When a freestanding sheet of CdBr2 (cadmium bromide) is calculated with PBEsol, the CBM depth below vacuum is 3.9 eV.